Computed values

m-HfO₂ (1̄11) slab in vacuum (P21/c, 5 cation layers), Cl substituted for O at 2 Cl per O, 1 O replaced per 44 Å² on each face by one-shot HSE06 on r2SCAN+rVV10 orbitals and geometries (remark: not checked against measurements) -> surface energy (mean of both faces, relative to the crystal and free HCl and H2O at 0 K) 0.5 J/m2, energy relative to the bulk monoclinic (P21/c) phase and free HCl and H2O at 0 K 124.9 meV per cation, energy change from the bare film (per O replaced by 2 Cl, taking up HCl and giving off H2O, negative if favorable) -1.823 eV, change in ionisation energy from the bare film (from the bulk band edge, mean of both faces) 0.77 eV